Simulation summary

Formula, Symmetry, Case, Theory, Remark, Computed bandgap [eV], experimental value
Sr-Ca-Zn compound SrCa2Zn2, -, "thin (100)-oriented layer, roughly 9 angstroms thick, using the ordered phase's crystallographic axes, outermost calcium atoms replaced by barium", PBEsol, -, 0.0, -
nickel platinum oxide NiPtO3, R-3, "(11-20) slab, thickness t = 10.3 Å", HISS, not the ground state, 1.5, -
Ti4NiPt3Ge4, P-43m, -, GW (G0W0@r²SCAN), -, 1.1, -
CaCdPH, P6_3mc, "(11-20) slab, thickness t = 8.4 Å", r2SCAN, -, 1.9, -
Sc2BiSbO8, Cmmm, "(010) slab, thickness t = 10.4 Å", HISS, -, 2.9, -
calcium magnesium sulfide Ca5MgS6, C2/m, -, HSE06, -, 3.6, -
lithium barium antimonide LiBaSb, P4/nmm, -, r2SCAN, -, 0.6, -
diniobium carbide, P-3m1, -, PBEsol, -, 0.0, "NbC0.5 (alloy, orthorhombic): band gap = 0 eV (a metal, no gap)"